RPBE ΔSCF on r²SCAN+rVV10 geometries run on adsorbate-free Ni (111) facet, surface Ni atom (bonded to 9 Ni, and to N of the adsorbate; 0.1 Å above the adsorbate-free surface's top heavy atom) beside the adsorbed product of the step NH3 → NH2* + H* (NH3 dissociates at a bond to H), at a coverage of 1.20/nm² (remark: the product may have lower forms; about the mean of a spin-split line) finished: core-level Ni 2p3/2 binding-energy shift (relative to the substrate's own line) = 0.17 eV